Computed values

Crystal	Space group	Functional	Result	experimental value
tetragonal bismuth oxide	#114	r2SCAN shifted to the HSE06 gap	real part of the refractive index at 589 nm with the electric field perpendicular to c 2.46; refractive index for 589 nm light polarised parallel to the c-axis 2.49	Bi2O3 (monoclinic, P21/c): refractive index 2.45 (at 589 nm, only one index listed)
monoclinic Na2Mg2(C2O4)3·2H2O	#14	HSE	computed Eg (direct) 5.49 eV; computed fundamental gap including spin–orbit effects 5.49 eV	-
monoclinic Hf4GeSb7	#6	r²SCAN	C11 158 GPa; C12 73.1 GPa; C13 57.7 GPa; C22 156 GPa; C23 52.8 GPa; C33 184 GPa	-
tetragonal Rb2CuCl4·2H2O	#136	r2SCAN+U	average net Bader charge per Rb atom 0.87 e; average net Bader charge per Cu atom 1.18 e; average net Bader charge per O atom -1.24 e; average net Bader charge per H atom 0.62 e; average net Bader charge per Cl atom -0.73 e	-
orthorhombic FrTbCdSe3	#63	r2SCAN+rVV10	average volume per atom 31.9 Å³/atom	-
tetragonal Nb2WCo9	#123	r²SCAN	C_abs/V of a small sphere in water (400–700 nm) 6.3 μm²/μm³; C_abs/V of a small sphere in water (700–1350 nm) 1.9 μm²/μm³	-
orthorhombic AmZn3P3	#63	r²SCAN	Am 6d orbital occupancy per atom 2.3; Am 5f orbital occupancy per atom 6.6; barycentre of the filled part of the Am 5f band referenced to the Fermi energy -0.72 eV; Zn 3d orbital occupancy per atom 10; barycentre of the filled part of the Zn 3d band referenced to the Fermi energy -7.14 eV; P 3p orbital occupancy per atom 4.3	-
rhombohedral YNb6Cl18	#148	HSE	computed Eg (direct) 1.41 eV	-
orthorhombic Mg5AgIn2	#44	r²SCAN	D(EF) 0.30 per eV per atom	-
orthorhombic La3GaTe6	#36	r2SCAN+rVV10	me* along c 0.49 m₀; effective electron mass in the a direction 0.67 m₀; me* along b 1.2 m₀	-
monoclinic C6H15ClN2O	#4	r2SCAN+rVV10	bandgap pressure coefficient αP 19.1 meV/GPa; computed V(dE_g/dV) -0.24 eV; computed direct band gap deformation potential ∂Eg,dir/∂ln V -0.36 eV; bulk modulus under hydrostatic loading 12.3 GPa	-
trigonal RaSr2O3	#164	r2SCAN+SOC	r²SCAN energy gap with spin-orbit interaction 2.98 eV	-